SrAgTaS4 (space group P2_1/m), (100)-oriented surface, 11.8 Å thick | rev-vdW-DF2 (remark: doubtful: it includes the strain energy of another functional's geometry) | surface energy 0.63 J/m2
Ru3PtGeSi3 (space group P4mm), (110)-oriented surface, 4.2 Å thick | DFT-r2SCAN | surface energy 1.20 J/m2
HfTa5Mo4 (space group P4/mmm), (101)-oriented surface, 12.6 Å thick | DFT-r2SCAN | surface energy 3.00 J/m2
PdFeOTe (space group P4/nmm), (100)-oriented surface, 5.8 Å thick | DFT-HSE06 (remark: doubtful: it includes the strain energy of another functional's geometry) | surface energy 0.54 J/m2
Ag2SeO4 (space group Fddd), (001)-oriented surface, 12.5 Å thick | HISS (remark: doubtful: it includes the strain energy of another functional's geometry) | surface energy 0.32 J/m2
Zr8N3O2 (space group C2/m), (110)-oriented surface, 5.5 Å thick | r2SCAN+D3(BJ)-ATM | surface energy 2.08 J/m2
SrWO4 (space group P2/c), (010) surface, 5.8 Å film | DFT-PBEsol | surface energy 0.44 J/m2
Y3ScIn4 (space group P4/mmm), (110) surface, 12.9 Å film | DFT-PBEsol | surface energy 1.05 J/m2
CuHgO2 (space group C2/m), (010)-oriented surface, 7.5 Å thick | DFT-r2SCAN | surface energy 1.39 J/m2
Sc3RhCo2 (space group P4/mmm), (110)-oriented surface, 8.8 Å thick | DFT-r2SCAN | surface energy 1.88 J/m2
PdCuAl2 (space group Fm-3m), (110)-oriented surface, 6.4 Å thick | DFT-PBEsol | surface energy 1.31 J/m2
Hf2CuIn (space group I4/mmm), (100)-oriented surface, 11.0 Å thick | DFT-r2SCAN | surface energy 1.75 J/m2
BaSrPtZn (space group R3m), (11-20)-oriented surface, 8.9 Å thick | r2SCAN+SOC (remark: doubtful: it includes the strain energy of another functional's geometry) | surface energy 0.57 J/m2
MgEr2 (space group I4/mmm), (001) surface, 13.2 Å film | MACE-MPA-0 (machine-learned potential) | surface energy 1.25 J/m2
SrPdIn (space group Pnma), (001)-oriented surface, 12.7 Å thick | DFT-HSE06 (remark: doubtful: it includes the strain energy of another functional's geometry) | surface energy 0.84 J/m2
CdC4N2H4Cl2 (space group C2/m), (100)-oriented surface, 17.3 Å thick | DFT-r2SCAN | surface energy 0.08 J/m2